DFT results

[RPBE//r2SCAN+rVV10] bare buckled-dimer Ge(100), p(2×2) cell, following hydrogen adsorption to 1.6 × 10¹⁴ cm⁻², removal of one surface atom as GeH2(g), 1.28 nm² surface cell (remark: not checked against measurements; an upper bound): E_removal (easiest site found, any ligands from the surface) = 3.50 eV